Within r2SCAN meta-GGA, an O atom (bonded to 2 In and 1 Zn; to 2 In and 2 Zn without the defect; 3.19 Å from the defect) at an O vacancy (charge +2; the missing O was bonded to 1 In, 1 Ga and 1 Zn; nearest metals Ga at 2.2 Å, In at 2.3 Å, Zn at 2.3 Å, Zn at 2.7 Å and Zn at 3.2 Å) in a-InGaZnO₄ obtained at a quenching rate of 3 K ps⁻¹ (remark: such values missed their lab check; a learned potential made the glass) is found to have a ¹⁷O quadrupole coupling C_Q (eQV_zz/h) of 4.33 MHz and a ηQ of 0.58.

An O atom (bonded to 1 In, 1 Ga and 2 Zn; 2.92 Å from the defect) at interstitial H (charge -1; as H on metal; nearest metals Zn at 1.7 Å, In at 1.8 Å, Ga at 2.8 Å, In at 3.2 Å and Zn at 3.2 Å) in amorphous indium gallium zinc oxide with an atomic ratio of In:Ga:Zn = 1:3:2 was studied in r2SCAN meta-GGA (remark: such values missed their lab check; a learned potential made the glass; the structure isn't a minimum in HSE06; usually not the lowest form at this charge), where its ¹⁷O quadrupole coupling C_Q (eQV_zz/h) equals -3.54 MHz and its ηQ equals 0.61.

Within HSE06 on r2SCAN geometries, an O atom (bonded to 3 In and 1 Ga; to 2 In and 1 Ga without the defect; 2.97 Å from the defect) at an O vacancy holding two H (charge +2; as one H on metal and a hydroxyl; the missing O was bonded to 1 In, 1 Ga and 1 Zn; nearest metals Zn at 1.7 Å, Ga at 2.0 Å, In at 2.8 Å, Zn at 3.3 Å and Zn at 3.3 Å) in amorphous indium gallium zinc oxide with an atomic ratio of In:Ga:Zn = 5:1:6 (remark: such values missed their lab check; a learned potential made the glass) is found to have a ¹⁷O quadrupole coupling C_Q (eQV_zz/h) of -4.30 MHz.

An O atom (bonded to 1 In, 2 Ga and 1 Zn; 3.48 Å from the defect) at interstitial H (charge -1; as H on metal; nearest metals In at 1.8 Å, Ga at 1.9 Å, Zn at 3.3 Å, In at 3.4 Å and In at 3.4 Å) in amorphous indium gallium zinc oxide with an atomic ratio of In:Ga:Zn = 2:2:1 was studied in r2SCAN meta-GGA (remark: such values missed their lab check; a learned potential made the glass; usually not the lowest form at this charge; includes a lasting rearrangement of the glass), where its ¹⁷O quadrupole coupling C_Q (eQV_zz/h) equals -2.94 MHz and its ηQ equals 0.69.

Within HSE06 on r2SCAN geometries, an O atom (bonded to 1 In, 2 Ga and 1 Zn; to 2 Ga and 1 Zn without the defect; 3.51 Å from the defect) at an O vacancy (charge 0; the missing O was bonded to 3 Ga; nearest metals Ga at 1.6 Å, Ga at 1.8 Å, Ga at 2.4 Å, Zn at 2.7 Å and Ga at 3.5 Å) in amorphous In-Ga-Zn oxide (In:Ga:Zn = 1:2:1) (remark: such values missed their lab check; a learned potential made the glass) is found to have a ¹⁷O quadrupole coupling C_Q (eQV_zz/h) of 1.42 MHz.

Within LAK on r2SCAN geometries, an O atom (bonded to 4 In; 3.46 Å from the defect) at an O vacancy (charge +2; the missing O was bonded to 3 In; nearest metals In at 2.1 Å, In at 2.2 Å, In at 2.6 Å, In at 2.7 Å and Zn at 3.6 Å) in amorphous indium gallium zinc oxide with an atomic ratio of In:Ga:Zn = 3:1:2 (remark: such values missed their lab check; a learned potential made the glass) is found to have a ¹⁷O quadrupole coupling C_Q (eQV_zz/h) of 3.80 MHz.

Within r2SCAN meta-GGA, an O atom (bonded to 3 In; 3.24 Å from the defect) at interstitial H (charge +1; as a hydroxyl; nearest metals In at 2.6 Å, In at 2.7 Å, In at 2.8 Å, Ga at 3.0 Å and In at 3.2 Å) in amorphous indium gallium zinc oxide with an atomic ratio of In:Ga:Zn = 10:1:1 (remark: such values missed their lab check; a learned potential made the glass) is found to have a ¹⁷O quadrupole coupling C_Q (eQV_zz/h) of 6.26 MHz and a ηQ of 0.31.

An O atom (bonded to 3 Ga; 3.93 Å from the defect) at interstitial H (charge -1; as a hydroxyl; nearest metals Ga at 2.4 Å, Ga at 2.4 Å, Ga at 2.8 Å, Ga at 3.0 Å and Ga at 3.3 Å) in amorphous Ga₂O₃ was studied in r2SCAN meta-GGA (remark: such values missed their lab check; a learned potential made the glass; metals trap two of the electrons, and in HSE06 such forms are almost never as stable as charge +1; includes a lasting rearrangement of the glass), where its ¹⁷O quadrupole coupling C_Q (eQV_zz/h) equals 6.68 MHz and its ηQ equals 0.37.